Relaxed structures from a DFT study of Pd at the coincidence interface of Rh(111) with O-terminated α-quartz SiO2(0001)

They can include metastable forms and reference structures, such as a clean host or a free molecule. Learned potentials proposed many of the starting structures, and made any amorphous part.

A periodic cell (O48PdRh91Si20), relaxed in r2SCAN with the first 25 atoms held:
160
Lattice="9.4058 2.3273 0 -6.7184 6.982 0 1.2485 0.1723 25.9086" pbc="T T T"
Si 6.759 2.801 22.11
Si -1.368 5.138 22.058
Si 3.538 5.823 22.062
Si 2.086 1.313 22.208
O 3.373 4.377 22.746
O -1.417 3.805 22.944
O 6.399 4.162 22.872
O -1.533 6.417 23.088
O -4.511 6.906 23.083
O 6.554 1.607 23.213
O 1.36 2.375 23.244
O 3.611 6.901 23.314
Rh -2.983 6.443 24.559
Rh 3.714 4.147 24.734
Rh -0.254 1.803 24.829
Rh 5.121 1.808 24.815
Rh 1.062 4.144 24.845
Rh 6.403 4.155 24.824
Rh -0.327 6.392 24.82
Rh 5.032 6.444 24.834
Rh 1.053 8.769 24.837
Rh 3.719 8.832 24.817
Rh 2.431 1.874 24.937
Rh -1.655 4.065 24.865
Rh 2.333 6.461 24.858
Rh 2.508 0.87 1.047
Rh 3.825 3.201 1.036
Rh 6.52 3.21 1.04
Rh -0.217 5.517 1.032
Rh 5.143 5.527 1.049
Rh 1.155 7.865 1.049
Rh -0.191 0.853 1.106
Rh -1.562 3.199 1.106
Rh 1.156 3.206 1.114
Rh -2.92 5.523 1.055
Rh 2.479 5.519 1.113
Rh -1.547 7.836 1.118
Rh 3.845 7.857 1.063
Rh 7.86 2.398 3.245
Rh -4.237 4.743 3.244
Rh -0.201 2.406 3.27
Rh 2.489 2.405 3.261
Rh 5.18 2.401 3.275
Rh -1.556 4.722 3.282
Rh 1.138 4.741 3.27
Rh 3.83 4.727 3.256
Rh 6.518 4.724 3.269
Rh -5.574 7.058 3.262
Rh -2.879 7.056 3.291
Rh -0.206 7.05 3.256
Rh 2.483 7.054 3.292
Rh 1.146 1.632 5.468
Rh 3.826 1.63 5.475
Rh 6.517 1.633 5.459
Rh -2.896 3.952 5.462
Rh -0.206 3.957 5.466
Rh 2.483 3.954 5.463
Rh 5.168 3.956 5.459
Rh 7.863 3.953 5.46
Rh -4.236 6.285 5.472
Rh -1.544 6.284 5.47
Rh 1.154 6.286 5.471
Rh 3.829 6.283 5.468
Rh 2.49 8.613 5.468
Rh -0.186 5.515 7.639
Rh 5.174 5.512 7.641
Rh -0.201 0.857 7.657
Rh 2.472 0.859 7.676
Rh -1.537 3.173 7.673
Rh 1.136 3.191 7.675
Rh 3.82 3.188 7.667
Rh 6.521 3.178 7.666
Rh -2.885 5.498 7.662
Rh 2.482 5.501 7.696
Rh -1.543 7.832 7.661
Rh 1.152 7.84 7.653
Rh 3.822 7.833 7.686
Rh 5.162 2.405 9.791
Rh 6.513 4.714 9.832
Rh -2.898 7.048 9.806
Rh 5.176 7.048 9.826
Rh -0.19 7.057 9.806
Rh -0.192 2.394 9.871
Rh 2.472 2.395 9.918
Rh 7.852 2.396 9.884
Rh -1.517 4.694 9.851
Rh 1.175 4.731 9.919
Rh 3.795 4.731 9.856
Rh -5.569 7.041 9.853
Rh 2.492 7.052 9.944
Rh 3.833 1.592 11.931
Rh -2.843 3.984 11.95
Rh -1.554 6.257 11.896
Rh 6.491 1.668 11.982
Rh -0.182 3.989 12.04
Pd 5.175 3.977 12.023
Rh 7.861 4.002 12.019
Rh 3.863 6.354 12.041
Rh 2.479 8.617 12.038
Rh 1.149 1.543 12.051
Rh -4.185 6.286 12.067
Rh 1.095 6.406 12.072
Rh 2.44 3.995 12.246
O 5.431 5.997 13.632
O 4.995 1.427 13.72
O 9.819 2.524 13.735
O 3.792 3.715 13.828
O 1.082 4.118 13.811
O 7.903 4.325 13.986
O 0.367 6.652 14.131
O -3.714 6.212 14.266
Rh -1.685 6.537 14.336
Si 4.337 2.552 14.781
Si 8.925 3.389 14.803
Si -3.624 4.676 14.839
Si 1.138 5.402 14.834
O -2.013 4.716 15.342
O 2.604 5.93 15.262
O 3.268 1.768 15.703
O 0.632 1.867 15.662
O 5.538 3.1 15.695
O 8.1 2.463 15.863
O 4.986 6.515 16.144
O 0.414 4.956 16.219
Si 1.917 1.55 16.572
Si 3.495 6.071 16.601
Si 6.701 2.533 16.663
Si -1.082 4.681 16.728
O -4.893 7.036 17.188
O -0.425 8.033 17.154
O -1.237 3.229 17.357
O 3.471 4.671 17.397
O 2.994 7.233 17.601
O 1.933 2.568 17.816
O -1.525 5.814 17.796
O 6.753 3.478 17.968
Si 3.742 8.481 18.314
Si -0.96 7.207 18.438
Si 2.617 3.845 18.501
Si 7.341 4.852 18.555
O 6.16 5.834 18.997
O 9.285 2.318 19.053
O 1.432 4.724 19.137
O -2.166 7.97 19.2
O 4.801 7.993 19.425
O 0.252 6.986 19.483
O 3.613 3.394 19.677
O -1.082 2.271 19.81
Si 5.697 6.867 20.145
Si 4.368 2.139 20.343
Si 9.108 3.284 20.336
Si 1.046 5.811 20.263
O 5.829 2.605 20.81
O 1.175 1.284 20.88
O -2.462 5.259 20.871
O 2.361 6.313 21.044
O 4.897 6.012 21.232
O 0.085 5.175 21.372
O 3.567 1.623 21.646
O 8.282 2.648 21.563

A periodic cell (O48PdRh91Si20), relaxed in r2SCAN with the first 25 atoms held:
160
Lattice="9.4058 2.3273 0 -6.7184 6.982 0 1.2485 0.1723 25.9086" pbc="T T T"
Si 6.759 2.801 22.11
Si -1.368 5.138 22.058
Si 3.538 5.823 22.062
Si 2.086 1.313 22.208
O 3.373 4.377 22.746
O -1.417 3.805 22.944
O 6.399 4.162 22.872
O -1.533 6.417 23.088
O -4.511 6.906 23.083
O 6.554 1.607 23.213
O 1.36 2.375 23.244
O 3.611 6.901 23.314
Rh -2.983 6.443 24.559
Rh 3.714 4.147 24.734
Rh -0.254 1.803 24.829
Rh 5.121 1.808 24.815
Rh 1.062 4.144 24.845
Rh 6.403 4.155 24.824
Rh -0.327 6.392 24.82
Rh 5.032 6.444 24.834
Rh 1.053 8.769 24.837
Rh 3.719 8.832 24.817
Rh 2.431 1.874 24.937
Rh -1.655 4.065 24.865
Rh 2.333 6.461 24.858
Rh 2.508 0.872 1.046
Rh 3.824 3.203 1.036
Rh 6.52 3.212 1.04
Rh -0.218 5.519 1.031
Rh 5.142 5.528 1.048
Rh 1.154 7.866 1.048
Rh -0.193 0.855 1.106
Rh -1.563 3.203 1.105
Rh 1.155 3.208 1.113
Rh -2.922 5.525 1.053
Rh 2.478 5.521 1.114
Rh -1.546 7.839 1.118
Rh 3.844 7.859 1.062
Rh 7.858 2.402 3.244
Rh -4.239 4.747 3.242
Rh -0.202 2.409 3.269
Rh 2.487 2.407 3.26
Rh 5.178 2.403 3.276
Rh -1.558 4.728 3.278
Rh 1.136 4.744 3.272
Rh 3.828 4.731 3.256
Rh 6.516 4.728 3.269
Rh -5.576 7.06 3.26
Rh -2.883 7.06 3.287
Rh -0.208 7.055 3.256
Rh 2.482 7.058 3.292
Rh 1.143 1.637 5.465
Rh 3.825 1.632 5.473
Rh 6.513 1.638 5.463
Rh -2.901 3.957 5.46
Rh -0.206 3.965 5.46
Rh 2.482 3.96 5.463
Rh 5.167 3.961 5.457
Rh 7.859 3.959 5.46
Rh -4.238 6.289 5.471
Rh -1.545 6.285 5.467
Rh 1.148 6.295 5.468
Rh 3.825 6.288 5.468
Rh 2.485 8.619 5.468
Rh -0.188 5.523 7.646
Rh 5.169 5.52 7.644
Rh -0.207 0.867 7.656
Rh 2.467 0.864 7.67
Rh -1.536 3.184 7.657
Rh 1.13 3.196 7.671
Rh 3.817 3.191 7.661
Rh 6.521 3.186 7.67
Rh -2.889 5.508 7.656
Rh 2.479 5.508 7.691
Rh -1.547 7.844 7.665
Rh 1.149 7.849 7.657
Rh 3.817 7.842 7.683
Rh 5.155 2.428 9.809
Rh -1.532 4.7 9.846
Rh 3.804 4.742 9.841
Rh 6.499 4.717 9.845
Rh -2.9 7.057 9.807
Rh -0.199 7.069 9.813
Rh 5.17 7.067 9.82
Rh -0.207 2.403 9.876
Rh 2.458 2.391 9.898
Rh 7.847 2.398 9.89
Rh 1.143 4.747 9.882
Rh -5.58 7.048 9.855
Rh 2.485 7.053 9.948
Rh 3.836 1.599 11.928
Rh -2.857 3.974 11.94
Rh -1.558 6.261 11.899
Rh 1.126 1.545 12.04
Rh 6.475 1.693 11.998
Rh 5.16 3.973 11.973
Rh 7.819 4.01 12.033
Rh 3.882 6.361 12.038
Rh 2.47 8.622 12.039
Rh -0.207 4.002 12.062
Rh -4.189 6.298 12.066
Rh 1.079 6.429 12.086
Pd 2.452 4.017 12.15
O 5.438 6.019 13.629
O 5.048 1.408 13.723
O 9.819 2.528 13.729
O 3.983 3.718 13.747
O 0.988 4.105 13.824
O 7.879 4.298 14.005
O 0.386 6.659 14.145
O -3.695 6.228 14.269
Rh -1.66 6.532 14.342
Si 4.412 2.56 14.766
Si 8.927 3.384 14.809
Si -3.614 4.692 14.841
Si 1.12 5.373 14.835
O 2.612 5.858 15.248
O -2.007 4.718 15.353
O 3.266 1.835 15.642
O 0.635 1.873 15.655
O 5.579 3.085 15.729
O 8.134 2.445 15.884
O 4.983 6.524 16.132
O 0.414 4.981 16.25
Si 1.938 1.576 16.544
Si 3.492 6.075 16.585
Si 6.739 2.509 16.691
Si -1.081 4.682 16.744
O -4.857 7.062 17.171
O -0.405 8.011 17.169
O -1.234 3.223 17.36
O 3.496 4.706 17.431
O 2.988 7.271 17.546
O 1.958 2.591 17.789
O -1.537 5.806 17.817
O 6.787 3.455 17.995
Si 3.759 8.496 18.28
Si 2.626 3.86 18.503
Si -0.962 7.199 18.452
Si 7.356 4.844 18.564
O 9.307 2.327 19.038
O 6.169 5.817 19.005
O 1.431 4.725 19.139
O -2.168 7.976 19.201
O 4.809 7.978 19.388
O 0.244 6.984 19.504
O 3.606 3.396 19.687
O -1.062 2.276 19.817
Si 5.7 6.865 20.136
Si 4.366 2.141 20.346
Si 9.116 3.277 20.33
Si 1.044 5.807 20.27
O 5.826 2.608 20.813
O 1.182 1.273 20.88
O -2.463 5.26 20.87
O 2.359 6.312 21.049
O 4.893 6.021 21.228
O 0.087 5.165 21.379
O 8.279 2.642 21.552
O 3.569 1.623 21.651

A slab (O48PdRh91Si20), relaxed in r2SCAN with the first 25 atoms held:
160
Lattice="9.4058 2.3273 0 -6.7184 6.982 0 0 0 39.36" pbc="T T F"
Si 6.759 2.801 15.211
Si -1.368 5.138 15.159
Si 3.538 5.823 15.162
Si 2.086 1.313 15.308
O 3.373 4.377 15.846
O -1.417 3.805 16.044
O 6.399 4.162 15.973
O -1.533 6.417 16.189
O -4.511 6.906 16.183
O 1.36 2.375 16.344
O -0.164 8.589 16.314
O 3.611 6.901 16.414
Rh -2.983 6.443 17.659
Rh 3.714 4.147 17.835
Rh -0.254 1.803 17.93
Rh 5.121 1.808 17.916
Rh 1.062 4.144 17.946
Rh 6.403 4.155 17.924
Rh -0.327 6.392 17.92
Rh 5.032 6.444 17.935
Rh -5.687 6.505 17.917
Rh 1.053 8.769 17.938
Rh 2.431 1.874 18.037
Rh -1.655 4.065 17.965
Rh 2.333 6.461 17.959
O -1.007 1.522 6.526
O 3.76 2.568 6.523
O -4.148 4.897 6.542
O 0.38 6.108 6.501
O 3.198 3.74 7.47
O -4.702 6.045 7.521
O -0.065 7.27 7.524
O -1.517 2.645 7.561
Si 0.859 6.036 8.044
Si -0.591 1.414 8.087
Si 4.125 2.561 8.1
Si -3.802 4.83 8.121
O 2.369 6.277 8.492
O 0.896 1.687 8.587
O 5.584 2.908 8.637
O -2.351 5.137 8.697
O 3.456 1.51 9.123
O 8.156 2.642 9.067
O 0.23 5.002 9.107
O 4.898 6.105 9.118
Si 1.97 1.363 9.744
Si 6.691 2.545 9.749
Si 3.395 5.96 9.693
Si -1.219 4.814 9.792
O 3.217 4.478 10.316
O -4.935 6.85 10.32
O -0.269 8.047 10.335
O -1.295 3.298 10.352
O 3.126 7.01 10.894
O 1.786 2.401 10.976
O 6.607 3.58 10.987
O -1.406 5.822 11.043
Si -5.678 6.042 11.512
Si -2.098 2.58 11.569
Si 2.478 3.737 11.561
Si -0.884 7.244 11.599
O -3.244 3.576 12.082
O 1.358 4.685 12.221
O 2.532 9.228 12.166
O -2.123 8.009 12.301
O 3.555 3.382 12.709
O -4.618 5.714 12.673
O 0.301 7.035 12.678
O -1.087 2.246 12.792
Si -3.703 4.544 13.283
Si -0.313 0.957 13.398
Si 4.353 2.175 13.425
Si 1.047 5.783 13.368
O 5.796 2.666 13.923
O 1.147 1.296 13.987
O -2.453 5.268 13.987
O 2.384 6.27 14.119
O 4.922 5.984 14.36
O 0.097 5.159 14.496
O 8.267 2.674 14.642
O 3.553 1.639 14.727
Rh 5.074 3.373 20.044
Rh 7.77 3.383 20.047
Rh 1.03 5.691 20.043
Rh 1.056 1.027 20.119
Rh 3.757 1.04 20.054
Rh -3.014 3.374 20.058
Rh -0.313 3.373 20.116
Rh 2.403 3.378 20.121
Rh -4.314 5.701 20.071
Rh -1.672 5.695 20.061
Rh 3.727 5.69 20.123
Rh -0.295 8.009 20.128
Rh 2.404 8.039 20.058
Rh -1.64 2.572 22.275
Rh 1.046 2.579 22.288
Rh 3.737 2.573 22.26
Rh 6.425 2.576 22.284
Rh 9.105 2.571 22.256
Rh -2.988 4.915 22.253
Rh -0.308 4.9 22.29
Rh 2.388 4.909 22.282
Rh 5.078 4.901 22.266
Rh -4.327 7.228 22.269
Rh -1.629 7.231 22.293
Rh 1.043 7.224 22.275
Rh 3.732 7.227 22.297
Rh -0.297 1.8 24.471
Rh 2.395 1.798 24.476
Rh 5.076 1.799 24.479
Rh -1.649 4.128 24.471
Rh 1.043 4.13 24.476
Rh 3.735 4.122 24.466
Rh 6.419 4.128 24.467
Rh -5.671 6.455 24.472
Rh -2.985 6.453 24.471
Rh -0.298 6.453 24.484
Rh 2.392 6.458 24.476
Rh 5.077 6.454 24.474
Rh 1.045 8.785 24.474
Rh 1.042 1.032 26.671
Rh 3.732 1.026 26.676
Rh -0.296 3.35 26.683
Rh -2.982 3.352 26.665
Rh 2.385 3.36 26.671
Rh 5.075 3.354 26.676
Rh 7.766 3.355 26.674
Rh -4.331 5.68 26.683
Rh -1.636 5.678 26.681
Rh 1.047 5.685 26.678
Rh 3.735 5.681 26.685
Rh -0.293 8.013 26.694
Rh 2.395 8.014 26.671
Rh -1.643 7.233 28.846
Rh -1.643 2.585 28.86
Rh 1.054 2.576 28.861
Rh 3.735 2.577 28.858
Rh 6.419 2.583 28.866
Rh 9.105 2.578 28.855
Rh -2.985 4.907 28.856
Rh -0.296 4.907 28.864
Rh 2.392 4.905 28.854
Rh 5.081 4.906 28.855
Rh -4.327 7.232 28.859
Rh 1.048 7.232 28.862
Rh 3.732 7.234 28.86
Rh -0.296 1.803 31.009
Rh 2.386 1.804 31.016
Rh 5.075 1.834 31.015
Rh -1.644 4.131 31.018
Rh 1.044 4.129 31.01
Rh 3.731 4.131 31.009
Rh 6.423 4.132 31.012
Rh -3.011 6.441 31.012
Rh -0.269 6.444 31.017
Rh -5.676 6.459 31.009
Rh 2.391 6.459 31.01
Rh 5.075 6.455 31.01
Rh 1.048 8.788 31.017
Pd -1.647 7.229 33.048

A slab (O48PdRh91Si20, net moment 6.4 μB), relaxed in r2SCAN with the first 25 atoms held:
160
Lattice="9.4058 2.3273 0 -6.7184 6.982 0 0 0 39.36" pbc="T T F"
Si 6.759 2.801 15.211
Si -1.368 5.138 15.159
Si 3.538 5.823 15.162
Si 2.086 1.313 15.308
O 3.373 4.377 15.846
O -1.417 3.805 16.044
O 6.399 4.162 15.973
O -1.533 6.417 16.189
O -4.511 6.906 16.183
O 1.36 2.375 16.344
O -0.164 8.589 16.314
O 3.611 6.901 16.414
Rh -2.983 6.443 17.659
Rh 3.714 4.147 17.835
Rh -0.254 1.803 17.93
Rh 5.121 1.808 17.916
Rh 1.062 4.144 17.946
Rh 6.403 4.155 17.924
Rh -0.327 6.392 17.92
Rh 5.032 6.444 17.935
Rh -5.687 6.505 17.917
Rh 1.053 8.769 17.938
Rh 2.431 1.874 18.037
Rh -1.655 4.065 17.965
Rh 2.333 6.461 17.959
O -1.006 1.522 6.523
O 3.76 2.567 6.519
O -4.145 4.893 6.537
O 0.38 6.106 6.497
O 3.199 3.739 7.467
O -4.701 6.041 7.517
O -0.065 7.268 7.52
O -1.516 2.645 7.557
Si 0.859 6.035 8.04
Si -0.59 1.414 8.084
Si 4.127 2.559 8.095
Si -3.8 4.826 8.117
O 2.369 6.276 8.488
O 0.897 1.686 8.584
O 5.585 2.906 8.632
O -2.351 5.135 8.694
O 3.457 1.509 9.119
O 8.157 2.643 9.064
O 0.23 5.002 9.104
O 4.898 6.101 9.113
Si 1.971 1.363 9.741
Si 6.691 2.545 9.746
Si 3.395 5.959 9.689
Si -1.219 4.814 9.79
O 3.217 4.478 10.313
O -4.934 6.851 10.317
O -0.268 8.048 10.333
O -1.294 3.298 10.351
O 3.127 7.01 10.89
O 1.787 2.4 10.973
O 6.607 3.58 10.983
O -1.406 5.823 11.04
Si -5.676 6.042 11.509
Si -2.097 2.579 11.567
Si 2.479 3.736 11.558
Si -0.882 7.244 11.597
O -3.242 3.576 12.083
O 1.359 4.683 12.22
O 2.533 9.226 12.165
O -2.121 8.008 12.3
O 3.556 3.381 12.706
O -4.616 5.713 12.67
O 0.303 7.034 12.675
O -1.086 2.244 12.789
Si -3.703 4.544 13.283
Si -0.312 0.956 13.397
Si 4.353 2.175 13.424
Si 1.047 5.782 13.367
O 5.796 2.666 13.923
O 1.147 1.295 13.987
O -2.453 5.268 13.987
O 2.384 6.27 14.118
O 4.922 5.984 14.359
O 0.096 5.16 14.494
O 8.266 2.673 14.641
O 3.553 1.639 14.725
Rh 5.075 3.372 20.044
Rh 7.77 3.383 20.048
Rh 1.03 5.691 20.044
Rh 1.056 1.028 20.119
Rh 3.757 1.039 20.054
Rh -3.014 3.374 20.059
Rh -0.313 3.374 20.117
Rh 2.404 3.379 20.121
Rh -4.314 5.702 20.07
Rh -1.672 5.695 20.061
Rh 3.727 5.69 20.123
Rh -0.295 8.009 20.128
Rh 2.404 8.039 20.059
Rh -1.639 2.574 22.278
Rh 1.047 2.578 22.289
Rh 3.737 2.573 22.259
Rh 6.425 2.577 22.285
Rh 9.105 2.571 22.258
Rh -2.987 4.915 22.254
Rh -0.308 4.9 22.291
Rh 2.388 4.91 22.282
Rh 5.079 4.902 22.267
Rh -4.327 7.228 22.269
Rh -1.629 7.231 22.293
Rh 1.042 7.225 22.275
Rh 3.732 7.228 22.297
Rh -0.297 1.8 24.471
Rh 2.397 1.798 24.479
Rh 5.076 1.797 24.479
Rh -1.645 4.128 24.479
Rh 1.046 4.131 24.475
Rh 3.736 4.122 24.463
Rh 6.415 4.127 24.471
Rh -5.671 6.455 24.471
Rh -2.984 6.454 24.471
Rh -0.299 6.454 24.485
Rh 2.391 6.457 24.475
Rh 5.078 6.459 24.478
Rh 1.044 8.784 24.475
Rh 1.043 1.032 26.67
Rh 3.732 1.026 26.679
Rh -2.984 3.349 26.665
Rh -0.294 3.351 26.682
Rh 2.385 3.361 26.669
Rh 5.075 3.352 26.674
Rh 7.769 3.355 26.669
Rh -4.329 5.68 26.681
Rh -1.636 5.68 26.684
Rh 1.047 5.687 26.675
Rh 3.734 5.681 26.682
Rh -0.294 8.012 26.696
Rh 2.396 8.014 26.668
Rh 2.389 4.899 28.85
Rh 5.079 4.902 28.846
Rh -1.64 2.588 28.855
Rh 1.055 2.576 28.858
Rh 3.732 2.573 28.853
Rh 6.42 2.581 28.861
Rh 9.109 2.582 28.854
Rh -2.982 4.909 28.852
Rh -0.299 4.912 28.861
Rh -4.325 7.235 28.857
Rh -1.649 7.239 28.881
Rh 1.044 7.235 28.857
Rh 3.734 7.233 28.852
Rh -0.32 1.803 31.006
Rh 5.094 1.91 31.041
Rh -1.64 4.131 31.018
Rh 1.04 4.142 31.009
Rh 6.434 4.144 31.013
Rh 3.739 4.159 31.009
Rh -5.699 6.435 31.009
Rh -3.064 6.381 31.039
Rh 5.066 6.442 31.011
Rh 2.397 6.461 31.012
Rh 1.044 8.795 31.019
Rh -0.214 6.416 31.05
Pd 2.387 1.798 31.16
Rh -1.667 7.248 32.856

A slab (O48PdRh91Si20, net moment 6.1 μB), relaxed in r2SCAN with the first 25 atoms held:
160
Lattice="9.4058 2.3273 0 -6.7184 6.982 0 0 0 39.36" pbc="T T F"
Si 6.759 2.801 15.211
Si -1.368 5.138 15.159
Si 3.538 5.823 15.162
Si 2.086 1.313 15.308
O 3.373 4.377 15.846
O -1.417 3.805 16.044
O 6.399 4.162 15.973
O -1.533 6.417 16.189
O -4.511 6.906 16.183
O 1.36 2.375 16.344
O -0.164 8.589 16.314
O 3.611 6.901 16.414
Rh -2.983 6.443 17.659
Rh 3.714 4.147 17.835
Rh -0.254 1.803 17.93
Rh 5.121 1.808 17.916
Rh 1.062 4.144 17.946
Rh 6.403 4.155 17.924
Rh -0.327 6.392 17.92
Rh 5.032 6.444 17.935
Rh -5.687 6.505 17.917
Rh 1.053 8.769 17.938
Rh 2.431 1.874 18.037
Rh -1.655 4.065 17.965
Rh 2.333 6.461 17.959
O -1.006 1.522 6.522
O 3.76 2.567 6.518
O -4.145 4.892 6.536
O 0.379 6.106 6.497
O 3.199 3.739 7.466
O -4.701 6.041 7.516
O -0.065 7.268 7.52
O -1.516 2.645 7.557
Si 0.859 6.035 8.04
Si -0.59 1.414 8.083
Si 4.127 2.559 8.095
Si -3.801 4.826 8.116
O 2.368 6.276 8.487
O 0.897 1.686 8.584
O 5.585 2.906 8.632
O -2.351 5.135 8.694
O 3.457 1.509 9.119
O 8.157 2.643 9.064
O 0.23 5.002 9.104
O 4.898 6.101 9.113
Si 1.971 1.363 9.74
Si 6.691 2.545 9.745
Si 3.394 5.959 9.688
Si -1.219 4.814 9.789
O 3.216 4.478 10.313
O -4.934 6.851 10.317
O -0.268 8.048 10.332
O -1.294 3.298 10.35
O 3.127 7.01 10.889
O 1.787 2.4 10.973
O 6.607 3.58 10.983
O -1.406 5.823 11.04
Si -5.676 6.041 11.509
Si -2.097 2.579 11.566
Si 2.479 3.736 11.558
Si -0.882 7.244 11.596
O -3.242 3.575 12.083
O 1.359 4.683 12.22
O 2.534 9.226 12.165
O -2.121 8.008 12.3
O 3.557 3.38 12.706
O -4.616 5.713 12.67
O 0.304 7.034 12.675
O -1.086 2.243 12.788
Si -3.703 4.544 13.283
Si -0.312 0.955 13.397
Si 4.354 2.174 13.424
Si 1.047 5.782 13.367
O 5.796 2.666 13.923
O 1.147 1.295 13.987
O -2.453 5.268 13.987
O 2.384 6.27 14.118
O 4.921 5.984 14.359
O 0.096 5.16 14.494
O 8.266 2.673 14.64
O 3.553 1.639 14.725
Rh 5.075 3.373 20.045
Rh 7.77 3.383 20.048
Rh 1.031 5.692 20.043
Rh 1.056 1.028 20.12
Rh 3.757 1.04 20.053
Rh -3.014 3.373 20.057
Rh -0.313 3.374 20.118
Rh 2.403 3.379 20.121
Rh -4.314 5.702 20.072
Rh -1.672 5.696 20.062
Rh 3.727 5.69 20.122
Rh -0.296 8.008 20.128
Rh 2.403 8.039 20.059
Rh -1.64 2.573 22.277
Rh 1.047 2.578 22.29
Rh 3.738 2.573 22.259
Rh 6.424 2.576 22.284
Rh 9.105 2.571 22.257
Rh -2.987 4.916 22.254
Rh -0.308 4.9 22.292
Rh 2.388 4.909 22.281
Rh 5.078 4.902 22.265
Rh -4.327 7.228 22.27
Rh -1.629 7.23 22.295
Rh 1.042 7.224 22.276
Rh 3.732 7.228 22.296
Rh -0.297 1.801 24.471
Rh 2.397 1.799 24.476
Rh 5.077 1.798 24.478
Rh -1.653 4.129 24.478
Rh 1.044 4.131 24.475
Rh 3.736 4.122 24.467
Rh 6.417 4.129 24.466
Rh -5.671 6.455 24.471
Rh -2.984 6.459 24.478
Rh -0.296 6.452 24.49
Rh 2.392 6.458 24.474
Rh 5.077 6.455 24.472
Rh 1.044 8.784 24.474
Rh 1.041 1.032 26.667
Rh 3.732 1.026 26.679
Rh -2.984 3.35 26.664
Rh -0.294 3.349 26.681
Rh 2.384 3.363 26.669
Rh 5.074 3.353 26.673
Rh 7.767 3.356 26.669
Rh -4.331 5.679 26.68
Rh -1.636 5.678 26.687
Rh 1.047 5.687 26.678
Rh 3.736 5.68 26.683
Rh -0.292 8.015 26.696
Rh 2.397 8.015 26.667
Rh 9.103 2.579 28.847
Rh 5.077 4.902 28.85
Rh -1.642 2.588 28.856
Rh 1.063 2.578 28.86
Rh 3.734 2.577 28.858
Rh 6.412 2.584 28.864
Rh -2.984 4.907 28.852
Rh -0.297 4.91 28.862
Rh 2.392 4.907 28.85
Rh -4.322 7.233 28.854
Rh -1.642 7.235 28.869
Rh 1.044 7.234 28.858
Rh 3.734 7.227 28.855
Rh -0.302 1.803 31.009
Rh 2.371 1.785 31.014
Rh 5.09 1.868 31.036
Rh -1.64 4.127 31.02
Rh 1.02 4.116 31.01
Rh 6.446 4.134 31.011
Rh -3.067 6.403 31.039
Rh -0.217 6.42 31.048
Rh -5.682 6.464 31.01
Rh 2.389 6.487 31.009
Rh 5.079 6.467 31.009
Rh 1.055 8.79 31.016
Pd 3.722 4.143 31.148
Rh -1.661 7.219 32.876
